compound  symmetry  system  theory  remark  result  measured
LaCoNi₄  Cmmm  -  PBEsol  doubtful: the cell and its end members may not have kept one structure  formation energy referenced to the P6/mmm phases of LaNi₅ and LaCo₅ 12.55 meV per atom  -
KRbLa2Sn4O12  I4/mmm  -  PBE  doubtful  harmonic average of the effective mass of holes over crystal directions 2.147 m₀  -
Zr₂NC  R-3m  (11-20) surface plane, d_slab = 4.9 Å  PW91  -  density of electronic states g(E) within roughly 0.2 eV on either side of the Fermi level 0.419 states/eV per atom  -
ordered Zr₀.₅Ti₀.₅O₂  I4₁/a  (0 0 1) surface plane, d_slab = 5.2 Å  PBE  -  ionization energy 7.36 eV  -
zinc diphosphide (ZnP₂)  -  (001) slab, ca. 14 Å thick  PBE0@PBE  -  calculated E_gap 2.90 eV  -
Pt2Al3  P-3m1  neutral Pt vacancy, 30-atom cell, Al-rich  PBE  -  formation energy 0.61 eV  -
NiCu2  C2/m  -  PBE  -  cell parameter a 8.403 Å; cell length b 2.540 Å; c-axis lattice parameter 7.165 Å; density 8.907 g/cm^3; average nearest-neighbor distance 2.502 Å; cell angle beta (conventional cell) 115.1 °  -
wurtzite lithium chloride  -  (10-10) surface plane, d_slab = 10.2 Å  PBE  -  calculated E_gap 5.77 eV  bulk LiCl (phase not stated): band gap 9.4 eV (minimum gap)
CdHg₇Zn₂Te₁₀  P1  -  PET-OMAD-S (machine-learned potential)  -  bulk elastic modulus 42 GPa  -
ordered Sn₀.₂₅Si₀.₂₅Ge₀.₅  I-42d  (1 1 0) surface plane, 8.2 Å film with H-terminated surfaces  PBEsol  -  slab thickness between the outermost non-H nuclei 6.344 Å; shortest distance between non-H atoms 2.382 Å  -
cadmium orthosilicate (Cd₂SiO₄)  Pbam  (0 1 0) surface plane, d_slab = 4.9 Å  r2SCAN  -  electron affinity (EA) 4.07 eV  -
WCrO₆  P4/n  2D sheet, N = 2 layers  LDA  doubtful  cleavage energy 0.66 J m-2  -
wurtzite beryllium oxide  P6₃mc  (11-20) surface plane, d_slab = 5.4 Å  PW91  -  ionization energy 7.37 eV  -
LaNiBN  P4/nmm  (100) surface, 7.4 Å film  SevenNet-l3i5 (machine-learned potential)  -  γ_surf 1.25 J m-2  -
LiAg₃Mg₂C₄O₁₂  P1  -  PBEsol  -  m_e* 0.72 m₀  -
TlSbSn₂O₆  Amm2  (0 1 0) surface plane, d_slab = 5.8 Å  PBEsol  doubtful  vertical distance between the film's topmost and bottommost nuclei 7.987 Å  -
Cd₂ZnS₂Se  Imm2  (1 0 0) surface plane, d_slab = 6.1 Å  HSE06@PBE  -  calculated E_gap 2.79 eV  -
MnVO₄  Pmn2₁  (1 0 0) surface plane, d_slab = 8.6 Å  WC  -  electron affinity (EA) 5.32 eV  -
In2Al3P4As  R3m  (11-20) surface, 6.0 Å film  PBEsol  -  electron affinity (EA) 4.95 eV  -
niobium disulfide (NbS₂)  -  2D sheet  revPBE  doubtful: the average over energy may be far from the value at the Fermi level itself, and can even change the other way  density of electronic states g(E) within roughly 0.4 eV on either side of the Fermi level 0.667 states/eV per atom  -
C49 HfSi2  Cmcm  Ge substituting for Si (next to 4 Hf and 4 Si), 5% Ge  r2SCAN  -  density of electronic states g(E) within roughly 0.4 eV on either side of the Fermi level 0.229 states/eV per atom  -
In₃GaSe₃S  P3m1  mercury atom occupying an indium lattice site (site 2 of 3), on 1 of 12 sublattice sites  PBE+D3(BJ)  doubtful: the moment doesn't fit the electron count, so bands are partly filled on this k-mesh  net spin magnetisation per cell 0.544 Bohr magnetons; maximum atom-resolved spin moment 0.020 Bohr magnetons  -
Li2AuP  P63/mmc  (0001) surface, 3.9 Å film  PBE  -  density of electronic states g(E) within roughly 0.2 eV on either side of the Fermi level 0.066 states/eV per atom  -
V2CSi  R-3m  (11-20) surface, 7.2 Å film  r2SCAN  -  vacuum work function 3.94 eV  -